First-principles data

r²SCAN gives TaFeCoZn [F$\bar{4}$3m, No. 216] a single-crystal elastic constant C11 of 251 GPa, a single-crystal elastic constant C12 of 126 GPa and a single-crystal elastic constant C44 of 124 GPa. r²SCAN+U gives Cs2Ni(SO4)2·6H2O [P21/c] a shear modulus μ of 9.9 GPa, a Young's modulus of elasticity of 26.5 GPa, a Poisson's ratio σ of 0.34, a density of 2.90 g/cm³, a bulk modulus under hydrostatic loading of 28.1 GPa and a universal elastic anisotropy (A$_{U}$) of 0.97. r²SCAN gives C$_{44}$H$_{22}$F$_{4}$N$_{4}$ [P$\bar{1}$, No. 2] a r2SCAN band gap before spin-orbit correction of 0.52 eV. r²SCAN predicts that Ba8Ga7 [P213] has a ⟨q$_{Bader}$⟩(Ba) of 1.03 e and a ⟨q$_{Bader}$⟩(Ga) of -1.18 e.